First-principles data

| compound | case | theory | remark | result |
|---|---|---|---|---|
| amorphous InGaZnO4 with a low mass density of 5.24 g cm⁻³ | Zn atom (bonded to 3 O and 1 H; to 4 O without the defect; 1.78 Å from the defect) at interstitial H (charge -1; as H on metal; nearest metals Zn at 1.7 Å, Zn at 1.8 Å, Zn at 3.5 Å, Ga at 3.6 Å and In at 3.7 Å) | LAK on r2SCAN geometries | such values missed their lab check; a learned potential made the glass; usually not the lowest form at this charge; includes a lasting rearrangement of the glass | ⁶⁷Zn quadrupolar coupling constant C_Q 27.0 MHz |
| dried amorphous SiO2, with strained, exposed Si and 1.4 free OH per nm² | O atom (bonded to C and Al, and to Si of the surface) of intact adsorbed AlMe2(OiPr), coverage 0.69 per nm² | PBEsol ΔSCF on r2SCAN+rVV10 geometries | not checked against measurements; one small patch, and a learned potential made the glass; the surface is metastable, as it has a lower form; at best metastable, as a reacted form is lower | O 1s XPS chemical shift vs. the O atom bonded to C and Al in gas-phase dimethylaluminium isopropoxide (DMAI) 1.97 eV |